DFT results

YAsTe [Pnma, No. 62], at 300 K | r2SCAN+rVV10 | cubic forces at classical thermal displacements percent of harmonic: 16 | four phonon percent of heat carrying phonons scattering: 5 | tunnelling percent of conductivity: 2
CuBO2 [I-42d], at 300 K | r²SCAN | cubic forces at classical thermal displacements percent of harmonic: 14 | four phonon percent of heat carrying phonons scattering: 29 | tunnelling percent of conductivity: 11
magnesium hexafluorostannate [R-3, No. 148], at 600 K | r²SCAN | cubic forces at classical thermal displacements percent of harmonic: 27 | four phonon percent of heat carrying phonons scattering: 21 | tunnelling percent of conductivity: 16
Dy3BeCrS7 [P6_3, No. 173], at 300 K | r²SCAN | cubic forces at classical thermal displacements percent of harmonic: 17 | four phonon percent of heat carrying phonons scattering: 5 | tunnelling percent of conductivity: 11
SmVO4 [I41/amd], at 300 K | r²SCAN | cubic forces at classical thermal displacements percent of harmonic: 14 | four phonon percent of heat carrying phonons scattering: 6 | tunnelling percent of conductivity: 3
Mg2TaMoO6 [R3], at 600 K | r2SCAN+U | cubic forces at classical thermal displacements percent of harmonic: 21 | four phonon percent of heat carrying phonons scattering: 10 | tunnelling percent of conductivity: 14
Zn3BeTe4 [P-43m, No. 215], at 600 K | r2SCAN+rVV10 | cubic forces at classical thermal displacements percent of harmonic: 28 | four phonon percent of heat carrying phonons scattering: 26 | tunnelling percent of conductivity: 2
monazite-type samarium orthophosphate, at 600 K | r²SCAN | cubic forces at classical thermal displacements percent of harmonic: 18 | four phonon percent of heat carrying phonons scattering: 15 | tunnelling percent of conductivity: 25